Calculated properties

formula; symmetry; case; method; remark; ¹⁷O NQCC [MHz]
hafnium silicate; #141; cobalt replacing hafnium, charge +1, spin 3, about C1 symmetry, nucleus: O with 1 Si at 1.63 Å, 1 Co at 1.97 Å and 1 Hf at 2.25 Å, 1.97 Å from the atom with the most spin; PBEsol on HSE06 geometries; "a lower, rearranged state exists; the ground state is unsure; the sign means little, as η is near 1"; -2.74